First-principles data

formula & symmetry & theory & result \\
\hline
InGeTe3 & P-31m & rVV10 & Hill-averaged shear modulus GH 13.17 GPa; E_VRH 33.96 GPa; C11 64.33 GPa; C12 23.33 GPa; C13 13.64 GPa; C33 31.32 GPa \\
B8P2As2Bi3Sb & No. 6 & PET-OMAD-S (machine-learned potential) & Hill-averaged shear modulus GH 67.97 GPa; E_VRH 169.4 GPa; highest phonon frequency at q = 0 for the cell used in the calculation 756.3 cm⁻¹; mixing enthalpy with respect to R3m B4PAsSb2 and R3m B4PAsBi2 0.681 meV/atom; Poisson's ratio (Voigt–Reuss–Hill average) 0.246; polycrystalline longitudinal sound velocity 5.433 km/s \\
TaRu6Ga5 & No. 65 & PET-MAD-S 1.6 (machine-learned potential) & Hill-averaged shear modulus GH 86.48 GPa; E_VRH 225.2 GPa; Poisson's ratio (Voigt–Reuss–Hill average) 0.302; polycrystalline longitudinal sound velocity 5.189 km/s; transverse acoustic velocity vT in polycrystalline form 2.764 km/s; elastic Debye temperature θD 382.5 K \\
La3Al5SnO14 & No. 150 & MACE-MPA-0 (machine-learned potential) & Hill-averaged shear modulus GH 44.78 GPa; E_VRH 120.5 GPa; C11 172.6 GPa; C12 101.3 GPa; C13 96.22 GPa; C33 248.9 GPa \\
chalcopyrite CdSiP2 & - & r2SCAN & Hill-averaged shear modulus GH 43.02 GPa; E_VRH 110.2 GPa; C11 128.0 GPa; C12 58.96 GPa; C13 67.21 GPa; C33 110.4 GPa \\
Mg2AlNb6C3 & No. 8 & PET-OMAD-S (machine-learned potential) & Hill-averaged shear modulus GH 82.90 GPa; E_VRH 205.5 GPa; highest phonon frequency at q = 0 for the cell used in the calculation 678.5 cm⁻¹; mixing enthalpy with respect to R3m MgNb2C and R3m AlNb2C 4.157 meV/atom; Poisson's ratio (Voigt–Reuss–Hill average) 0.239; polycrystalline longitudinal sound velocity 6.283 km/s \\
Ra2TeH2 & No. 139 & HSE06 & Hill-averaged shear modulus GH 16.23 GPa; E_VRH 41.18 GPa; C11 63.88 GPa; C12 12.16 GPa; C13 18.13 GPa; C33 44.14 GPa \\
Y2TaNbO8 & No. 5 & SevenNet-0 (machine-learned potential) & Hill-averaged shear modulus GH 58.62 GPa; E_VRH 154.0 GPa; highest phonon frequency at q = 0 for the cell used in the calculation 777.8 cm⁻¹; Poisson's ratio (Voigt–Reuss–Hill average) 0.314; polycrystalline longitudinal sound velocity 5.850 km/s; transverse acoustic velocity vT in polycrystalline form 3.048 km/s \\
RhCo3Pt & No. 160 & MACE-MPA-0 (machine-learned potential) & Hill-averaged shear modulus GH 95.46 GPa; E_VRH 248.9 GPa; C11 395.8 GPa; C12 153.6 GPa; C13 118.3 GPa; C33 342.3 GPa \\
Fr2TlAlF6 & Fm-3m & PET-MAD-S 1.6 (machine-learned potential) & Hill-averaged shear modulus GH 16.43 GPa; E_VRH 43.26 GPa; C11 66.14 GPa; C12 25.78 GPa; C44 14.32 GPa; Poisson's ratio (Voigt–Reuss–Hill average) 0.316 \\
Hg2Ge2PAs3 & No. 5 & PBEsol & Hill-averaged shear modulus GH 30.65 GPa; E_VRH 79.30 GPa; Poisson's ratio (Voigt–Reuss–Hill average) 0.294 \\
Ta3WMo8 & No. 71 & EAM (force field) & Hill-averaged shear modulus GH 108.5 GPa; E_VRH 284.6 GPa; Poisson's ratio (Voigt–Reuss–Hill average) 0.312; polycrystalline longitudinal sound velocity 5.572 km/s; transverse acoustic velocity vT in polycrystalline form 2.912 km/s; elastic Debye temperature θD 383.6 K \\
NbV3N5 & No. 8 & PET-MAD-S 1.6 (machine-learned potential) & Hill-averaged shear modulus GH 115.7 GPa; E_VRH 279.5 GPa; highest phonon frequency at q = 0 for the cell used in the calculation 724.8 cm⁻¹; mixing enthalpy with respect to I4/m Nb4N5 and I4/m V4N5 21.22 meV/atom; Poisson's ratio (Voigt–Reuss–Hill average) 0.208; polycrystalline longitudinal sound velocity 7.301 km/s \\
Cu2HgGeTe2S2 & Fmm2 & PET-OMat-S (machine-learned potential) & Hill-averaged shear modulus GH 19.89 GPa; E_VRH 52.88 GPa; highest phonon frequency at q = 0 for the cell used in the calculation 297.7 cm⁻¹; mixing enthalpy with respect to I-42m Cu2HgGeS4 and I-42m Cu2HgGeTe4 41.86 meV/atom; Poisson's ratio (Voigt–Reuss–Hill average) 0.329; polycrystalline longitudinal sound velocity 3.606 km/s \\
ZrFeOs2B2 & Cmmm & MACE-MPA-0 (machine-learned potential) & Hill-averaged shear modulus GH 115.6 GPa; E_VRH 297.0 GPa; highest phonon frequency at q = 0 for the cell used in the calculation 695.2 cm⁻¹; Poisson's ratio (Voigt–Reuss–Hill average) 0.285; polycrystalline longitudinal sound velocity 5.551 km/s; transverse acoustic velocity vT in polycrystalline form 3.044 km/s \\
ScTiCu4Al2 & I41/amd & MACE-MPA-0 (machine-learned potential) & Hill-averaged shear modulus GH 61.30 GPa; E_VRH 157.4 GPa; C11 169.9 GPa; C12 93.99 GPa; C13 100.4 GPa; C33 161.8 GPa \\